Simulation summary

DFT (LDA) gives hexagonal As1 Ca1 Pd1 (P$\bar{6}$m2) a calculated band gap of 0.00 eV. DFT-r2SCAN predicts that monoclinic Ge3 Se2 Sn1 Te2 (Cm) (remark: doubtful) has an electron effective mass of 0.22 electron masses. DFT (LDA) predicts that trigonal As4 B1 Ga1 Sb2 (P3m1) has a density of states within about 0.2 eV of the Fermi level of 0.366 states/eV per atom. r2SCAN+SOC gives Cu3Ir4Ge2 (P-3m1) a formation energy of -0.03 eV per atom. DFT-r2SCAN gives orthorhombic C1 Mo1 N3 Zr3 (Amm2) a formation energy of -1.36 eV per atom. DFT-HSE06 gives rhombohedral Al1 As1 P1 Sb1 (R3m) a formation energy of -0.07 eV per atom. r2SCAN+D3(BJ) predicts that 1T-SiTe$_{2}$ (P$\bar{3}$m1) has a lattice constant a of 3.778 Å, a lattice constant c of 6.750 Å, a density of 5.638 g/cm³, a mean distance to the nearest neighbour of 2.709 Å and a mean distance from Te to its 3 nearest neighbours of 2.709 Å. Experimentally, SiTe2 (phase not stated) has a density of 4.39 g/cm³. DFT (LDA) gives monoclinic Ca1 F8 Y2 (C2/m) (remark: doubtful: it relaxed to a cell whose proportions differ from the given one's by over 8%) a volume of 14.4 Å³ per atom. WC gives cubic Ga1 Ir2 Zn1 (Fm$\bar{3}$m) a volume of 13.6 Å³ per atom. r2SCAN+D3(BJ) predicts that La4TeSe3Cl4 (Fmm2) (remark: doubtful: the cell and its end members may not have kept one structure) has an energy of mixing from LaSeCl and LaTeCl in the Pmmn structure of 17.85 meV/atom. DFT-HSE06 predicts that orthorhombic O4 Pt1 Ru1 (Cmmm) (pressurized to 6 GPa) (remark: without LO-TO splitting) has a highest zone-center phonon of 806 cm⁻¹. DFT-r2SCAN gives trigonal Al2 In4 P1 Sb5 (P3m1) a lowest optical phonon at the zone centre (negative if imaginary) of 25.23 cm⁻¹. DFT-HSE06 predicts that tetragonal Ga2 Nb1 Rh3 (P4/mmm) has a formation energy of -0.86 eV per atom. optB88-vdW gives tetragonal Cu1 Nb2 (I4/mcm) a calculated band gap of 0.00 eV. PET-OMAD-S (machine-learned potential) predicts that tetragonal Mo1 Rh6 Si1 (P4/mmm) (remark: without LO-TO splitting) has a highest zone-center phonon of 261 cm⁻¹. DFT-PBEsol gives monoclinic Ge1 Li2 Mg1 S2 Se2 (C2) a lowest optical phonon at the zone centre (negative if imaginary) of 76.58 cm⁻¹, a mean electronic relative permittivity of 5.147 and a long-wavelength refractive index (mean over directions) of 2.269.